Simulation summary

## amorphous 1:4:1 indium-gallium-zinc oxide, Ga atom (bonded to 4 O; 2.78 Å from the defect) at interstitial H (charge -1; as H on metal; nearest metals In at 1.7 Å, Ga at 2.6 Å, In at 2.7 Å, Ga at 2.8 Å and Zn at 2.8 Å)
r²SCAN results
remark: not checked against measurements; a learned potential made the glass; usually not the lowest form at this charge; without the cell's charged background, about 0.2 eV higher per unit of positive charge; with the core hole its sign may differ
initial-state gallium 1s core-electron binding energy minus its mean value in the film without defects: 0.04 eV
Ga 1s binding energy shift without final-state effects, relative to the same atom in the absence of the defect: -0.41 eV

## amorphous InGaO_x (In/Ga = 1/5), Ga atom (bonded to 4 O; 3.68 Å from the defect) at interstitial H (charge -1; as H on metal; nearest metals Ga at 1.5 Å, In at 2.3 Å, Ga at 2.3 Å, Ga at 3.5 Å and Ga at 3.5 Å)
r²SCAN results
remark: not checked against measurements; a learned potential made the glass; usually not the lowest form at this charge; includes a lasting rearrangement of the glass; without the cell's charged background, about 0.2 eV higher per unit of positive charge; with the core hole its sign may differ
initial-state gallium 1s core-electron binding energy minus its mean value in the film without defects: 0.22 eV
Ga 1s binding energy shift without final-state effects, relative to the same atom in the absence of the defect: -0.03 eV

## amorphous 2:3:1 indium-gallium-zinc oxide, Ga atom (bonded to 5 O; 2.99 Å from the defect) at interstitial H (charge +1; as a hydroxyl; nearest metals Ga at 2.4 Å, Ga at 2.5 Å, In at 2.7 Å, Ga at 2.9 Å and Ga at 3.0 Å)
r²SCAN results
remark: not checked against measurements; a learned potential made the glass; without the cell's charged background, about 0.2 eV higher per unit of positive charge; with the core hole its sign may differ
initial-state gallium 1s core-electron binding energy minus its mean value in the film without defects: 0.19 eV
Ga 1s binding energy shift without final-state effects, relative to the same atom in the absence of the defect: 0.10 eV

## amorphous InGaO_x (In/Ga = 1/2), Ga atom (bonded to 5 O; 3.15 Å from the defect) at an O vacancy holding one H (charge -1; as H on metal; the missing O was bonded to 1 In and 2 Ga; nearest metals Ga at 1.6 Å, In at 1.7 Å, Ga at 2.1 Å, Ga at 3.2 Å and Ga at 3.8 Å)
r²SCAN results
remark: not checked against measurements; a learned potential made the glass; metals trap two of the electrons, and in HSE06 such forms are almost never as stable as charge +1; without the cell's charged background, about 0.2 eV higher per unit of positive charge; with the core hole its sign may differ
initial-state gallium 1s core-electron binding energy minus its mean value in the film without defects: -0.24 eV
Ga 1s binding energy shift without final-state effects, relative to the same atom in the absence of the defect: 0.02 eV

## amorphous GaZnO_x (Ga/Zn = 5/1), Ga atom (bonded to 5 O; 3.58 Å from the defect) at interstitial H (charge +1; as a hydroxyl; nearest metals Ga at 2.5 Å, Ga at 2.6 Å, Ga at 2.6 Å, Ga at 2.7 Å and Ga at 3.3 Å)
r²SCAN results
remark: not checked against measurements; a learned potential made the glass; includes a lasting rearrangement of the glass; without the cell's charged background, about 0.2 eV higher per unit of positive charge; with the core hole its sign may differ
initial-state gallium 1s core-electron binding energy minus its mean value in the film without defects: 0.29 eV
Ga 1s binding energy shift without final-state effects, relative to the same atom in the absence of the defect: -0.05 eV

## amorphous GaZnO_x (Ga/Zn = 2/1), Ga atom (bonded to 5 O; 3.67 Å from the defect) at an O vacancy (charge +2; the missing O was bonded to 2 Ga and 1 Zn; nearest metals Ga at 2.0 Å, Ga at 2.3 Å, Zn at 2.5 Å, Ga at 3.1 Å and Ga at 3.4 Å)
r²SCAN results
remark: not checked against measurements; a learned potential made the glass; includes a lasting rearrangement of the glass; without the cell's charged background, about 0.2 eV higher per unit of positive charge; with the core hole its sign may differ
initial-state gallium 1s core-electron binding energy minus its mean value in the film without defects: -0.03 eV
Ga 1s binding energy shift without final-state effects, relative to the same atom in the absence of the defect: -0.11 eV

## amorphous 2:1:3 indium-gallium-zinc oxide, Ga atom (bonded to 4 O and 1 H; to 4 O without the defect; 1.81 Å from the defect) at interstitial H (charge -1; as H on metal; nearest metals Zn at 1.7 Å, Ga at 1.8 Å, In at 2.6 Å, Ga at 3.0 Å and Zn at 3.0 Å)
r²SCAN results
remark: not checked against measurements; a learned potential made the glass; usually not the lowest form at this charge; without the cell's charged background, about 0.2 eV higher per unit of positive charge; with the core hole its sign may differ
initial-state gallium 1s core-electron binding energy minus its mean value in the film without defects: -0.34 eV
Ga 1s binding energy shift without final-state effects, relative to the same atom in the absence of the defect: -0.20 eV

## amorphous Ga-Zn oxide (Ga:Zn = 1:2), Ga atom (bonded to 4 O; 3.92 Å from the defect) at an O vacancy with one H 3.9 Å away (charge -1; as H on metal; the missing O was bonded to 4 Zn; the metals nearest to the vacant site are Zn at 1.6 Å, Zn at 1.8 Å, Zn at 1.9 Å, Zn at 2.1 Å and Zn at 2.9 Å)
r²SCAN results
remark: not checked against measurements; a learned potential made the glass; it may ionize in a larger cell; metals trap two of the electrons, and in HSE06 such forms are almost never as stable as charge +1; without the cell's charged background, about 0.2 eV higher per unit of positive charge; with the core hole its sign may differ
initial-state gallium 1s core-electron binding energy minus its mean value in the film without defects: -0.14 eV
Ga 1s binding energy shift without final-state effects, relative to the same atom in the absence of the defect: 0.45 eV

## Ga2O3 (amorphous), Ga atom (bonded to 5 O; to 4 O without the defect; 2.69 Å from the defect) at interstitial H (charge +1; as a hydroxyl; nearest metals Ga at 2.4 Å, Ga at 2.5 Å, Ga at 2.7 Å, Ga at 3.0 Å and Ga at 3.5 Å)
r²SCAN results
remark: not checked against measurements; a learned potential made the glass; includes a lasting rearrangement of the glass; without the cell's charged background, about 0.2 eV higher per unit of positive charge; with the core hole its sign may differ
initial-state gallium 1s core-electron binding energy minus its mean value in the film without defects: 0.19 eV
Ga 1s binding energy shift without final-state effects, relative to the same atom in the absence of the defect: 0.07 eV

## amorphous In-Ga-Zn oxide (In:Ga:Zn = 2:1:2), Ga atom (bonded to 4 O; 3.49 Å from the defect) at an O vacancy with one H 2.3 Å away (charge -1; as H on metal; the missing O was bonded to 2 In and 1 Zn; the metals nearest to the vacant site are In at 1.6 Å, In at 1.8 Å, Zn at 2.3 Å, Zn at 2.8 Å and Zn at 3.3 Å)
r²SCAN results
remark: not checked against measurements; a learned potential made the glass; metals trap two of the electrons, and in HSE06 such forms are almost never as stable as charge +1; without the cell's charged background, about 0.2 eV higher per unit of positive charge; with the core hole its sign may differ
initial-state gallium 1s core-electron binding energy minus its mean value in the film without defects: -0.06 eV
Ga 1s binding energy shift without final-state effects, relative to the same atom in the absence of the defect: -0.15 eV

## low-density a-InGaZnO4 model with ρ = 5.53 g·cm⁻³, Ga atom (bonded to 4 O; 3.66 Å from the defect) (the lower in shift of 2 such) at an O vacancy with one H 4.3 Å away (charge +1; as H on metal; the missing O was bonded to 3 Ga and 1 Zn; the metals nearest to the vacant site are Ga at 2.1 Å, Zn at 2.2 Å, Ga at 2.4 Å, Ga at 2.5 Å and Ga at 3.1 Å)
r²SCAN results
remark: not checked against measurements; a learned potential made the glass; the structure isn't a minimum in HSE06; without the cell's charged background, about 0.2 eV higher per unit of positive charge; with the core hole its sign may differ
initial-state gallium 1s core-electron binding energy minus its mean value in the film without defects: -0.14 eV
Ga 1s binding energy shift without final-state effects, relative to the same atom in the absence of the defect: 0.02 eV

## amorphous GaZnO_x (Ga/Zn = 1/1), Ga atom (bonded to 4 O; to 5 O without the defect; 2.09 Å from the defect) at an O vacancy (charge +2; the missing O was bonded to 2 Ga and 1 Zn; nearest metals Ga at 2.0 Å, Ga at 2.1 Å, Zn at 2.1 Å, Ga at 2.2 Å and Ga at 3.2 Å)
r²SCAN results
remark: not checked against measurements; a learned potential made the glass; includes a lasting rearrangement of the glass; without the cell's charged background, about 0.2 eV higher per unit of positive charge; with the core hole its sign may differ
initial-state gallium 1s core-electron binding energy minus its mean value in the film without defects: 0.42 eV
Ga 1s binding energy shift without final-state effects, relative to the same atom in the absence of the defect: 0.41 eV

## amorphous InGaO_x (In/Ga = 1/1), Ga atom (bonded to 5 O; 3.98 Å from the defect) at an O vacancy holding one H (charge -1; as H on metal; the missing O was bonded to 2 In and 2 Ga; nearest metals Ga at 1.9 Å, In at 2.1 Å, In at 2.2 Å, Ga at 2.3 Å and Ga at 3.6 Å)
r²SCAN results
remark: not checked against measurements; a learned potential made the glass; metals trap two of the electrons, and in HSE06 such forms are almost never as stable as charge +1; without the cell's charged background, about 0.2 eV higher per unit of positive charge; with the core hole its sign may differ
initial-state gallium 1s core-electron binding energy minus its mean value in the film without defects: 0.15 eV
Ga 1s binding energy shift without final-state effects, relative to the same atom in the absence of the defect: -0.11 eV

## amorphous 1:1:2 indium-gallium-zinc oxide, Ga atom (bonded to 4 O; 3.42 Å from the defect) at interstitial H (charge -1; as H on metal; nearest metals Zn at 1.6 Å, In at 1.9 Å, Ga at 2.5 Å, Ga at 3.0 Å and Ga at 3.4 Å)
r²SCAN results
remark: not checked against measurements; a learned potential made the glass; usually not the lowest form at this charge; includes a lasting rearrangement of the glass; without the cell's charged background, about 0.2 eV higher per unit of positive charge; with the core hole its sign may differ
initial-state gallium 1s core-electron binding energy minus its mean value in the film without defects: -0.10 eV
Ga 1s binding energy shift without final-state effects, relative to the same atom in the absence of the defect: 0.06 eV

## amorphous 3:2:1 indium-gallium-zinc oxide, Ga atom (bonded to 4 O and 1 H; to 6 O without the defect; 1.77 Å from the defect) at an O vacancy holding one H (charge -1; as H on metal; the missing O was bonded to 1 In, 2 Ga and 1 Zn; nearest metals Ga at 1.8 Å, In at 1.9 Å, Ga at 2.3 Å, Zn at 2.3 Å and Ga at 3.5 Å)
r²SCAN results
remark: not checked against measurements; a learned potential made the glass; metals trap two of the electrons, and in HSE06 such forms are almost never as stable as charge +1; without the cell's charged background, about 0.2 eV higher per unit of positive charge; with the core hole its sign may differ
initial-state gallium 1s core-electron binding energy minus its mean value in the film without defects: 0.24 eV
Ga 1s binding energy shift without final-state effects, relative to the same atom in the absence of the defect: 0.02 eV

## amorphous 2:1:1 indium-gallium-zinc oxide, Ga atom (bonded to 4 O; 3.72 Å from the defect) at interstitial H (charge -1; as a hydroxyl; nearest metals Zn at 2.6 Å, In at 2.7 Å, In at 3.0 Å, In at 3.1 Å and In at 3.1 Å)
r²SCAN results
remark: not checked against measurements; a learned potential made the glass; metals trap two of the electrons, and in HSE06 such forms are almost never as stable as charge +1; includes a lasting rearrangement of the glass; without the cell's charged background, about 0.2 eV higher per unit of positive charge; with the core hole its sign may differ
initial-state gallium 1s core-electron binding energy minus its mean value in the film without defects: -0.05 eV
Ga 1s binding energy shift without final-state effects, relative to the same atom in the absence of the defect: 0.09 eV